First-principles data

* TaN (P$\bar{6}$m2, no. 187), structure type WC, compressive load ∥ [0001], other σ$_{ij}$ = 0: DFT-r2SCAN (remark: past the first instability in r2SCAN) minimum Christoffel stiffness over all directions and polarizations (20% strain in compression) 19.1 GPa
* AlAs (F$\bar{4}$3m, no. 216), isotropic in-plane tensile strain, (100) orientation, out-of-plane lattice spacing optimized: DFT-r2SCAN effective elastic constant of the slowest sound wave at a biaxial strain of 20% 7.4 GPa
* Al$_3$Ta (I4/mmm, no. 139), D0₂₂, [101] uniaxial-stress tension (transverse and shear stresses zero): DFT-r2SCAN ρv² of the slowest elastic wave at 12.5% elongation 21.8 GPa
* BAs (F$\bar{4}$3m, no. 216), isotropic in-plane tensile strain, (110) orientation, out-of-plane lattice spacing optimized: DFT-r2SCAN effective elastic constant of the slowest sound wave at a biaxial strain of 14% 24.7 GPa
* HfN (Fm-3m), in tension along [110], other stresses relaxed: DFT-r2SCAN (remark: past the first instability in r2SCAN) ρv² of the slowest elastic wave at 20% elongation 12.9 GPa, ρv² of the slowest elastic wave at 22.5% elongation -2.4 GPa